First-principles data

crystal & case & theory & result \\
\hline
the second transition state in the aqueous cleavage of the Ge-Ge bond of GeH(GeH3)(SiH3)-GeH3 (a cluster model of SiGe) by OH⁻ & 3 further explicit waters, etchant at 1 mol/L, direct path with no adduct; at this point: H transfer & B3LYP-D4/C-PCM & Ge-Ge distance (bond to the leaving group) 4.154 Å; magnitude of the imaginary frequency 1306 cm-1 \\
the second transition state in the aqueous cleavage of the Ge-Ge bond of Ge(SiH3)2(OH)-GeH3 (a cluster model of SiGe) by F⁻ & 3 further explicit waters, etchant at 1 mol/L, direct path with no adduct; at this point: H transfer & B3LYP-D4/C-PCM & Ge-Ge distance (bond to the leaving group) 4.121 Å; magnitude of the imaginary frequency 1391 cm-1 \\
the second intermediate in the aqueous cleavage of the Ge-Ge bond of Ge(GeH3)F2-GeH3 (a cluster model of germanium) by F⁻ & 3 further explicit waters, etchant at 1 mol/L, associative path; at this point: adduct & B3LYP-D4/C-PCM & Ge-Ge distance (bond to the leaving group) 2.492 Å; Ge-O distance (new bond) 2.355 Å; angle between the new bond and the bond to the leaving group 86 degrees \\
second transition state in the aqueous cleavage of the Ge-Ge bond of GeH2F-GeH3 (a cluster model of germanium) by water & 3 further explicit waters, in pure water, associative path; at this point: Ge-Ge breaks & B3LYP-D4/C-PCM & Ge-Ge distance (bond to the leaving group) 3.350 Å; magnitude of the imaginary frequency 45 cm-1 \\
first transition state in the aqueous oxidation of the Ge-Ge bond of Ge(GeH3)(SiH3)(OH)-GeH3 (a cluster model of SiGe) by H2O2 & 3 further explicit waters, etchant at 1 mol/L, multistep oxidation; at this point: Ge-O forms and 3 H transfers & B3LYP-D4/C-PCM & Ge-Ge distance (bond to the leaving group) 2.436 Å; magnitude of the imaginary frequency 401 cm-1; Ge-O distance (forming bond) 2.492 Å; angle between the forming bond and the bond to the leaving group 83 degrees \\
the second intermediate in the aqueous cleavage of the Ge-Ge bond of GeH(GeH3)F-GeH3 (a cluster model of germanium) by water & 3 further explicit waters, in pure water, associative path; at this point: with the bond broken and a new group on the center & B3LYP-D4/C-PCM & Ge-Ge distance (bond to the leaving group) 4.596 Å; Ge-O distance (new bond) 1.809 Å; angle between the new bond and the bond to the leaving group 49 degrees \\
first transition state in the aqueous cleavage of the Ge-Ge bond of Ge(OH)3-GeH3 (a cluster model of germanium) by HF2⁻ & 3 further explicit waters, etchant at 1 mol/L, associative path; at this point: Ge-F forms & B3LYP-D4/C-PCM & Ge-Ge distance (bond to the leaving group) 2.428 Å; magnitude of the imaginary frequency 52 cm-1; Ge-F distance (forming bond) 2.640 Å; angle between the forming bond and the bond to the leaving group 78 degrees \\